DFT results

ordered In<sub>0.25</sub>Al<sub>0.25</sub>Ga<sub>0.5</sub>P (Cm) by MACE-MPA-0 (machine-learned potential) -> mean atomic volume 22 Å³ per atom